DFT results

Compound & System & Theory & Remark & O K-edge absorption onset shift relative to the same atom without the defect [eV] & O K-edge XANES centroid shift (same atom, with defect minus without) [eV] \\
\hline
amorphous Ga2O3 & O atom (neighbours Ga at 1.83 Å (which has 4 O), Ga at 1.87 Å (4 O), Ga at 1.91 Å (5 O); 3.2 Å from the defect) at an O vacancy (charge +2; the missing O was bonded to 3 Ga; nearest metals Ga at 1.8 Å, Ga at 2.1 Å, Ga at 2.4 Å, Ga at 2.8 Å and Ga at 3.3 Å) & LAK with a full core hole on r2SCAN geometries & such values missed their lab check; a learned potential made the glass; the structure isn't a minimum in HSE06; includes a lasting rearrangement of the glass & 0.95 & 0.49 \\